MgO (Fm-3m), Au on Mg's site, charge +2, spin 1/2, about D4h symmetry, nucleus: Mg with 6 O at 2.05 to 2.18 Å, 3.04 Å from the atom with the most spin, mean of 8 alike by r2SCAN on HSE06 geometries (remark: the isotropic part lacks core polarization) => A_iso(²⁵Mg) 0.72 MHz, anisotropic ²⁵Mg hyperfine coupling constant b (A∥ = a + 2b) -0.09 MHz
wurtzite aluminium nitride, Mg_Al–H_i complex, charge -1, spin 1/2, about Cs symmetry, nucleus: Mg with 4 N at 2.02 to 2.05 Å, part of the defect, 2.32 Å from the atom with the most spin by DD-PBE0 on HSE06 geometries (remark: this charge is never the stable one; the isotropic part lacks core polarization) => A_iso(²⁵Mg) -0.23 MHz, anisotropic ²⁵Mg hyperfine coupling constant b (A∥ = a + 2b) -0.18 MHz